Q: What does PBE give for VCoSi in F-43m, No. 216?
A: The formation energy per atom is -0.54 eV atom⁻¹.